| crystal | space group | functional | volume [Å³/atom] |
|---|---|---|---|
| rhombohedral Fe3CoNi3 | No. 160 | MACE-MPA-0 (machine-learned potential) | 11 |
| trigonal AlSiO3 | No. 162 | PBEsol | 11 |
| rhombohedral Ca2AuO2Cl | No. 166 | r²SCAN+D3(BJ) | 19 |
| CaAg3Ga3 | P21/m | PET-OMAD-S (machine-learned potential) | 18 |
| monoclinic Fe2Pt2Ni3 | No. 12 | EAM (force field) | 12 |
| arsenopyrite-type FeAsSe | - | HSE06 | 16 |
| tetragonal Fe2PtPdNi2 | No. 123 | SevenNet-l3i5 (machine-learned potential) | 13 |
| monoclinic Ba4AuAg2 | No. 12 | PBEsol | 39 |
| Al6P2As3Sb | Pmm2 | GFN1-xTB (tight binding) | 22 |
| hexagonal Rb2NaAs | No. 194 | HSE06 | 36 |
| SrPd2InSi | P4/nmm | optB88-vdW | 21 |
| Sc3Ir2Co | Cmmm | PBEsol | 16 |
| rhombohedral Pd2Te3 | No. 148 | MACE-MPA-0 (machine-learned potential) | 25 |
| tetragonal La2Os4Ga3CuC2 | No. 107 | PET-MAD-S 1.6 (machine-learned potential) | 16 |
| cubic Mg4Zr4Cu3AgIn4 | No. 215 | PBEsol | 19 |
| orthorhombic TiWCoRu5Al4 | No. 25 | r2SCAN | 14 |
| orthorhombic BaPb3Mg2F12 | No. 38 | HSE06 | 14 |
| monoclinic Bi6SeS5Te3 | No. 8 | r²SCAN+D3(BJ) | 29 |
| hexagonal Sc4SnC2Se | No. 187 | PET-MAD-S 1.6 (machine-learned potential) | 17 |
| orthorhombic Bi2SeSCl2 | No. 26 | r²SCAN+D3(BJ) | 27 |
| layered LiRhO2 | No. 166 | MACE-MPA-0 (machine-learned potential) | 10 |
| In2GaSbP2 | C2/m | r2SCAN | 22 |
| rhombohedral AuSn2Bi | No. 166 | r2SCAN | 27 |
| hexagonal MnPdNi | No. 187 | PBEsol | 13 |